We ran HSE06 on the carbon–hydrogen complex (C_Si–H_i) in 4H-SiC (space group P6_3mc, no. 186) (in its lowest form at each charge) (remark: its two charges lie on unlike sites or axes; not checked against measurements) and found that its trap level Et − Ev (0/-) is 2.58 eV, its pressure coefficient of the energy separation from the VBM up to the (0/-1) level is 11 meV/GPa and its d[EC − ε(0/-1)]/dP is -8 meV/GPa. We ran HSE06 on gallium at the germanium position in rutile GeO2 (space group P4_2/mnm, no. 136) (in its lowest form at each charge) (remark: not checked against measurements) and found that its trap level Et − Ev (0/-) is 0.24 eV, its pressure coefficient of the energy separation from the VBM up to the (0/-1) level is -5 meV/GPa and its d[EC − ε(0/-1)]/dP is 58 meV/GPa. We ran DD-r2SCAN on the carbon–hydrogen complex (C_Si–H_i) in β-Si3N4 (net spin 1 μB at charge 0 and 0 μB at charge -1, in a metastable form at charge 0) (remark: it has rearranged away from the named sites; one charge is never the lowest (negative U)) and found that its trap level Et − Ev (0/-) is 2.39 eV and its trap depth Ec − Et (0/-) is 4.56 eV. We ran DD-RSH-CAM on silver at the titanium position in anatase TiO2 (remark: less sure for a partly filled d or f shell) and found that its trap level Et − Ev (2-/3-) is 3.08 eV and its trap depth Ec − Et (2-/3-) is 1.58 eV.